Simulation summary

When SrAgAs (P4/nmm) is calculated with r²SCAN+rVV10, the ρ_calc is 6.21 g/cm3 and the crystal binding energy relative to isolated atoms is 3.57 eV/atom. We ran r²SCAN on CsLi₄GaO₄ (C2) and found that its ρ_calc is 4.10 g/cm3 and its crystal binding energy relative to isolated atoms is 4.04 eV/atom.